compound; space group; theory; valence-band effective DOS at room temperature [cm^-3]; ΔE to next VB (same spin) [eV]; absolute VBM↑–VBM↓ separation [eV]
Eu4B4O11F2; C2/c; r2SCAN; 3.3e+20; 0.00; 0.42